DFT results

NpGa6 (No. 123) was studied in r2SCAN, where its net spin moment equals 0.00 Bohr magnetons per atom.

Within HSE06, V2CrRh9 (P4/mmm) (on the lattice of V2CrCo9) is found to have a net spin moment of 0.14 Bohr magnetons per atom.

SmPt2Zn2 (No. 123) was studied in optPBE-vdW, where its net spin moment equals 1.18 Bohr magnetons per atom.

CoNiCu (No. 129) was studied in PBEsol, where its net spin moment equals 0.70 Bohr magnetons per atom.

Bi3RuMn2O9 (No. 12) was studied in r2SCAN, where its net spin moment equals 0.63 Bohr magnetons per atom.

URuSn5 (No. 123) was studied in GAM, where its net spin moment equals 0.00 Bohr magnetons per atom.

Within HSE06, ScBi3Ru2O9 (No. 12) is found to have a net spin moment of 0.14 Bohr magnetons per atom.

Within WC, TiFeCoIn (No. 216) (with the lattice vectors of TiFeCoAl) is found to have a net spin moment of 0.00 Bohr magnetons per atom.